TiSnS<sub>2</sub>Se<sub>2</sub> (C2/m, No. 12), -0.8% biaxial strain in the (100) plane / r2SCAN+rVV10 / electronic density of states near the Fermi level (within about 0.2 eV): 0.168 states/eV per atom / strain energy: 1.128 meV/atom / average in-plane stress (σ<sub>xx</sub> + σ<sub>yy</sub>)/2 (tensile > 0): -1.056 GPa
Mg2Cd2HgTe5 (Cm), -2% biaxial strain in the (001) plane / LDA / calculated E<sub>g</sub> (direct): 0.884 eV